Calculated properties

r²SCAN+rVV10 gives the etch step (*Si)(*SiH)2SiF + H2O(g) → (*Si)(*SiH)SiF(OH) + *SiH2 (H2O breaking the Si-Si chain bond) on H-Si(110) surface with each top Si atom singly terminated (simulation cell of 1.25 nm²) (remark: not checked against measurements) an initial-state adsorption energy Ead (negative for binding) of -0.23 eV and a product energy relative to the separated reactants of -0.04 eV.

rev-vdW-DF2//r²SCAN+rVV10 predicts that the reaction O-W(NtBu)2(NMe2)* + H2O → O-W(NtBu)2(OH)* + HNMe2 (co-reactant's ligand exchange; following O-H* + W(NtBu)2(NMe2)2 → O-W(NtBu)2(NMe2)* + HNMe2; the grafted W is bonded to one O of the surface) on alpha-cristobalite SiO2 (101) surface, single silanol coverage 4.9 /nm² (A = 1.63 nm² per surface cell) (remark: not checked against measurements) has a pre-reaction adsorption energy, negative when bound of -0.70 eV, an energy of reaction between isolated reactants and isolated products of 0.17 eV, a ΔE_rxn from the separated reactants to the separated products, at the most favourable site found of 0.02 eV, a reaction energy excluding product desorption (separated reactants to adsorbed products) of -0.67 eV and a desorption energy E_des (gaseous product) of 0.83 eV.